First-principles data

(11-20)-oriented 180° wall in LiTaO3 (R3c), 180° Y wall under -2% basal-plane biaxial strain by r²SCAN+rVV10 (remark: not checked against measurements) → domain wall energy 96.1 mJ/m², domain-wall sideways-motion barrier per unit area (entire wall advancing one step) 42.9 mJ/m², polarization change from one side of the DW to the other 132.2 μC/cm², excess length normal to the domain wall 1 pm, largest Bloch-like polar displacement in the wall 0.04 Å
the 180° domain wall on (31-40) in wurtzite AlN, an IDB* with a kink every 3½ cells, whose step moves those kinks, at +3% biaxial strain across the polar axis by PBEsol (remark: not checked against measurements) → domain wall energy 237.4 mJ/m², domain-wall sideways-motion barrier per unit area (entire wall advancing one step) 94.5 mJ/m², polarization change from one side of the DW to the other 237.9 μC/cm²